{"formula": "ordered BeTe₀.₅Se₀.₅", "sg": "I-42d, no. 122", "case": "hole-type charge carriers", "xc": "r²SCAN+SOC", "Seebeck coefficient at 600 K (doping 1e+18 per cm³) [μV/K]": 577, "Seebeck coefficient at 600 K (doping 1e+19 per cm³) [μV/K]": 381, "Seebeck coefficient at 600 K (doping 1e+20 per cm³) [μV/K]": 199, "Seebeck coefficient at 600 K (doping 1e+21 per cm³) [μV/K]": 74}
{"formula": "BaGaH₅", "sg": "P2₁, no. 4", "xc": "r²SCAN", "electron Frohlich coupling": 1.91, "electron polaron binding [meV]": 147, "electron polaron mass [m_e]": 0.94, "hole Frohlich coupling": 2.34, "hole polaron binding [meV]": 180, "hole polaron mass [m_e]": 1.7}
{"formula": "Fe₅Al₂", "sg": "R-3m, no. 166", "xc": "PBEsol", "current weighted mean free path at 300 K [nm]": 13, "currents spin polarisation towards the majority [%]": 88}
{"formula": "CuGaSiSe4", "sg": "I-4", "xc": "HSE06", "electronic permittivity": 6.75, "refractive index": 2.60, "birefringence": 0.032, "reflectance below the gap": 0.197, "electronic polarisability [Å³ per formula unit]": 25.6}